Calculated properties

* Ba2O(O2) in P4/nmm: DFT (r2SCAN) E_compound − E_competing phases 20 meV atom⁻¹
* cobalt zirconium selenide (CoZrSe) in P4/nmm, no. 129, spin-restricted: r2SCAN+rVV10 atomic volume 17.9 Å3/atom
* Zr-Co-Al compound Zr12Co15Al32 in R3m, no. 160: DFT (r2SCAN) max. atomic moment 1.74 Bohr magnetons, saturation magnetization 0.18 T, magnitude of the spin polarisation of the Fermi-level density of states 34 %
* half-Heusler LiMgSb: r2SCAN+rVV10 density 3.55 g/cc, E_compound − E_competing phases 213 meV atom⁻¹, cohesive energy per atom 2.55 eV/atom